Task: estimate the r2SCAN meta-GGA result for Sr11Ta3O18 (space group P321).
Answer: volume 15.5 Å³ per atom

Q: What does r2SCAN meta-GGA give for AsRuTa (space group F4̄3m)?
A: The net moment is 0.00 μB per atom.

Task: estimate the r2SCAN+rVV10 result for the (311) Ba₁₂Ga₃O₄ surface (space group Im3̄).
Answer: surface energy 0.59 J/m²

Q: What does HSE06 hybrid DFT give for LiCuGa2O4 (space group P-3m1)?
A: The computed least direct gap is 4.12 eV and the computed band gap with spin-orbit coupling is 2.96 eV.

Q: What does r2SCAN meta-GGA give for the (202̄1) HfNi₃ surface (space group P6₃/mmc) (spin polarisation off)?
A: The work function is 4.45 eV.

Task: estimate the r2SCAN meta-GGA result for RhPtSb2 (space group P-3m1).
Answer: energy of formation -0.48 eV per atom

Q: What does r2SCAN+rVV10 give for Al2Ge2TeO10 (space group P42/mnm)?
A: The electrons' distance to the next band at their edge is 0.72 eV, the holes' least distance to the next band, among the states near their edge is 0.00 eV, the hole mass in the lightest direction is 1.34 mₑ, the hole mass in the heaviest direction is 2.14 mₑ, the distance from the holes' edge to the other spin's is 0.00 eV and the holes' distance to the next band at their edge is 0.25 eV.

Q: What does r2SCAN meta-GGA give for Co₃SiZr₂ (space group R3̄m)?
A: The energy of formation is -0.47 eV per atom.

Task: estimate the DD-RSH-CAM with spin-orbit coupling result for As₂BeSr₂ (space group Pmmn).
Answer: computed excess of the least direct gap over the band gap by DD-RSH-CAM 0.38 eV

Task: estimate the r2SCAN meta-GGA result for the (001) CsGe₂Ir₄LaSi₂ surface (space group P4/mmm) (same facet, different termination).
Answer: surface energy 0.50 J/m²

Q: What does r2SCAN+U ΔSCF, scaled to measurement give for BaFGdO₂ (space group Imma)?
A: The energy of Ce³⁺'s lowest 4f-5d absorption is 2.90 eV.

Q: What does r2SCAN meta-GGA give for Ge₂I₆Zn (space group Pm)?
A: The volume is 39.4 Å³ per atom.

Q: What does HSE06 hybrid DFT give for BiBrS (space group P3̄m1)?
A: The computed band gap is 1.85 eV.
Experimentally, BiBrS (SbSI type, Pnma) has a band gap of 1.88 eV.

Task: estimate the r2SCAN meta-GGA result for AsK₅Mo₄O₁₆ (space group P1̄).
Answer: shear modulus 15 GPa and Young's modulus 40 GPa

Q: What does HSE06 hybrid DFT give for AlBaHfLaO₆ (space group R3)?
A: The computed band gap is 5.86 eV.

Q: What does r2SCAN meta-GGA give for the (101̄2) Hf₂N₄Zr₃ surface (space group P3̄m1)?
A: The surface energy is 1.92 J/m².

Task: estimate the the study of a defect (r2SCAN, along one configuration coordinate) result for P incorporated on the S sublattice in Ba₆Cu₃Ge₄Li₇MgS₂₄Si₂ (space group P1).
Answer: defect's Huang-Rhys factor 7.1

Task: estimate the r2SCAN meta-GGA result for the (101̄1) Re₃VZr₂ surface (space group R3̄m).
Answer: work function 3.12 eV

Task: estimate the r2SCAN meta-GGA result for B₃HNSc₃ (space group R3̄m).
Answer: density 3.74 g/cm³, energy above competing phases 20 meV/atom, cohesive energy 5.88 eV/atom and states at Fermi level 0.27 per eV per atom

Q: What does r2SCAN+rVV10 give for Be₂S₃Sb₂Sr₄ (space group P3̄m1)?
A: The density is 4.19 g/cm³, the energy above competing phases is 38 meV/atom and the cohesive energy is 4.30 eV/atom.

Task: estimate the the study of a defect (r2SCAN+rVV10, against HSE06's band edges) result for C vacancy in GeSi13C14 (space group Pmm2).
Answer: defect's formation energy in mid-gap, under the growth that favours it 2.62 eV

Q: What does r2SCAN+rVV10 give for AgAu2TaSe4 (space group P-42m)?
A: The energy of formation is -0.34 eV per atom.

Q: What does r2SCAN meta-GGA give for BCu₁₀NNi₅ (space group P3m1)?
A: The density is 8.76 g/cm³, the energy above competing phases is 89 meV/atom, the cohesive energy is 4.38 eV/atom and the states at Fermi level is 0.46 per eV per atom.

Q: What does a learned potential, on a structure that the potential relaxed and DFT didn't give for ZrMoGe (space group P4/nmm)?
A: The volume by a learned potential, on a structure that it relaxed and DFT didn't is 17.42 Å³ per atom, the formation energy by a learned potential, on a structure that it relaxed and DFT didn't is -0.574 eV per atom and the energy above rivals by a learned potential, on a structure that it relaxed and DFT didn't is 71 meV per atom.

Q: What does r2SCAN meta-GGA give for the (001) BNb₁₁Si₁₁V surface (space group Amm2)?
A: The surface energy is 1.74 J/m².

Q: What does r2SCAN meta-GGA give for Li12Zr26N39 (space group P-3)?
A: The density is 5.37 g/cm³, the energy above competing phases is 76 meV/atom, the cohesive energy is 6.22 eV/atom and the states at Fermi level is 0.17 per eV per atom.

Task: estimate the r2SCAN meta-GGA result for C₃N₂OsRe₁₀ (space group P6̄m2).
Answer: shear modulus 249 GPa and Young's modulus 625 GPa

Task: estimate the r2SCAN meta-GGA result for Mn2Fe6AuN9 (space group R-3m).
Answer: bulk modulus 172 GPa

Q: What does r2SCAN+rVV10 give for Ag₂Cl₄Sn (space group Fmm2)?
A: The volume is 23.8 Å³ per atom.

Q: What does r2SCAN+U, at the ground state's structure give for GdN₄NaSi₂ (space group Pca2₁)?
A: The estimated depth of Ce³⁺'s 5d level below the conduction band is 0.66 eV.

Task: estimate the r2SCAN meta-GGA result for the (310) In₄Nb surface (space group Im3̄m).
Answer: surface energy 0.95 J/m²

Task: estimate the RPBE result for the (010) surface of RuZnSn (space group Cmcm).
Answer: adsorption energy of H by RPBE 0.07 eV